We ran PBE+D3(BJ) on zirconium tetrachloride (P2/c, #13) (-3% strain along the [100] axis, no transverse cell relaxation) (remark: doubtful) and found that its electron effective mass is 3.06 m_e.
When zinc tungstate (P2/c, #13) ((001) biaxial strain, ε = -0.5%) is calculated with PBE, the electron effective mass is 1.40 m_e.
We ran vdW-DF-C09 on Ga2TeSe (P-6m2) (P-6m2 order with 5% unlike pairs) and found that its electron effective mass is 0.08 m_e.
We ran r²SCAN on BiCuSeO (P4/nmm) and found that its electron effective mass is 0.20 m_e.
When ordered Ba0.5Sr0.5Hf0.5Ti0.5O3 (Pmm2, #25) is calculated with PBEsol, the electron effective mass is 0.65 m_e.
When ordered WS0.75Se1.25 (Cm, #8) (ε_biax = +1.5% in the (100) plane, all other strains zero) is calculated with GFN1-xTB (tight binding), the electron effective mass is 0.67 m_e.
When Al4PSbAs2 (I-4) (+2.4% biaxial strain in the (110) plane) is calculated with PBEsol (remark: doubtful), the electron effective mass is 0.18 m_e.
When CsH2SbO4 (P21) (-2.25% biaxial strain in the (001) plane, other dimensions held) is calculated with revPBE, the electron effective mass is 0.72 m_e.